Formula & Symmetry & System & Method & Remark & Result \\
\hline
Fe5CoNi4 & P4/m & (101) surface, 8.9 Å film & GGA-PBEsol & - & computed band gap 0.00 eV \\
tetragonal double perovskite Sr2ZnWO6(100) surface & - & film 5.5 angstroms in thickness & HSE12s & - & computed band gap 4.79 eV \\
BeZn3Te4 & P3m1 & B_{Be}, 1 out of 4 & SevenNet-0 (machine-learned potential) & - & substitution energy 2.02 eV \\
Mn3Ga4 & R-3m & - & r²SCAN & - & volume 14.6 Å³/atom \\
ordered Hg0.5Zn0.5Te & I-42d & Bi_{Te}, 1 out of 16 & GGA-PBEsol & - & substitution energy 1.38 eV \\
IrNi4Zn5(110) surface & P4/mmm & film 6.2 angstroms in thickness & PET-OMat-S (machine-learned potential) & - & surface energy 1.51 J/m2 \\
Hf2Mn3Ga(10-10) surface & P63/mmc & film 8.5 angstroms in thickness & GGA-PBEsol & - & density of states within about 0.2 eV of the Fermi level 1.046 states/eV per atom; spin polarisation near the Fermi level 2.38 %; largest spin moment on one atom 3.081 μB \\
MgRh2NiC & P4/mmm & Ru_{Rh}, 1 out of 12 & GGA-PBEsol & - & density of states within about 0.4 eV of the Fermi level 0.507 states/eV per atom \\
SrAl2Ge2O8 & P-3 & (10-11) surface, 11.9 Å film & r²SCAN & - & electron affinity 3.58 eV \\
KZnP(11-20) surface & P63/mmc & film 6.1 angstroms in thickness & GAM & doubtful: it includes the strain energy of another functional's geometry & surface energy 0.46 J/m2 \\
Ge2SnF8 & - & neutral F vacancy (site 1 of 3) in a sheet, 33-atom cell & r²SCAN+rVV10 & doubtful & electron affinity 4.94 eV \\
Ru2Ir(10-10) surface & P-3m1 & film 4.7 angstroms in thickness & GGA-PBEsol & - & work function 5.24 eV \\
Ti4SnTe8 & I-4m2 & neutral V_{Te} (3-fold site), 26-atom supercell, elemental reference states & GGA-PBEsol & - & formation energy 3.14 eV \\
Sc6SbAs3S2 & P-1 & neutral As_{Sc} (next to 3 As and 3 S), 36 atoms per supercell & r²SCAN & - & density of states within about 0.4 eV of the Fermi level 0.328 states/eV per atom \\
Pb4GeSe5(110) surface & I4 & film 13.4 angstroms in thickness & LDA & - & ionization potential 4.76 eV \\
Ti5Si(100) surface & Cmmm & film 9.8 angstroms in thickness & GGA-PBEsol & - & density of states within about 0.2 eV of the Fermi level 1.418 states/eV per atom \\
HfCo2Ga5 & I4/mmm & - & GGA-PBEsol & without LO-TO splitting & highest zone-center phonon 291 cm-1 \\
MgRhCoSi & F-43m & - & r²SCAN+rVV10 & - & density of states within about 0.2 eV of the Fermi level 0.387 states/eV per atom; mean Fermi velocity 3.537 10⁵ m/s \\
V3W2Al & P4/mmm & - & r²SCAN & doubtful: the average over energy may be far from the value at the Fermi level itself, and can even change the other way & density of states within about 0.4 eV of the Fermi level 0.773 states/eV per atom \\
Mn5NiS8 & I-4m2 & Zn substituting for Mn (4-fold site), 1 in 10 & HISS & - & net spin moment of the cell 23 μB; largest spin moment on one atom 4.052 μB \\
IrRhCo2(100) surface & I-4m2 & film 7.2 angstroms in thickness & r²SCAN & - & computed band gap 0.00 eV \\
SrNi2Ga2 & - & thin film exposing the (001) face, roughly 9 angstroms thick, using the ordered phase's crystallographic axes, outermost nickel atoms replaced by gold & HSE & - & work function 4.11 eV \\
ordered RbCl0.2I0.8 & Immm & - & HSE & - & computed smallest direct gap 4.819 eV \\
In7GeN6As2 & Pmm2 & pair in the far arrangement & TM & - & density of states within about 0.4 eV of the Fermi level 0.123 states/eV per atom \\